Calculated properties

Within r²SCAN on r²SCAN+rVV10 geometries, intact adsorbed CF3 on bare Ir(111) (coverage 0.98 per nm²) is found to have a work function with the adsorbate present of 5.98 eV.
Within r²SCAN on r²SCAN+rVV10 geometries, reacted CF (turned into CHF (with H from the slab, on Ru)) on Ru(0001) fully covered with fcc-site H (coverage = 0.99/nm2) (remark: other products may be lower) is found to have a work function with the adsorbate present of 5.02 eV.
The adsorbed product of the step AlMe3 → AlMe2* + Me* on Mo(110) (clean surface) (coverage = 0.89/nm2) was studied in r²SCAN on r²SCAN+rVV10 geometries (remark: the product may have lower forms), where its work function with the adsorbate present equals 4.23 eV.
Reacted Sn(NMe2)4 (split into C6H18N3Sn (on Ti) and C2H6N (on Ti)) on clean (100) surface of TiN (coverage = 0.86/nm2) was studied in r²SCAN on r²SCAN+rVV10 geometries (remark: other products may be lower), where its work function with the adsorbate present equals 2.99 eV.
Reacted Co(CO)3(NO) (split into C2CoNO3 (on Co and Si) and CO (on Co)) on CoSi2(111) without adsorbates, its outer trilayer consisting of one Co plane between two Si planes (coverage = 0.91/nm2) was studied in r²SCAN on r²SCAN+rVV10 geometries (remark: other products may be lower), where its work function with the adsorbate present equals 5.23 eV.
Within r²SCAN on r²SCAN+rVV10 geometries, reacted MoCl5 (split into Cl4Mo (on Al and Ru) and Cl (on Al and Ru)) on bare RuAl(110) (coverage 1.00 per nm²) (remark: other products may be lower) is found to have a work function with the adsorbate present of 4.91 eV.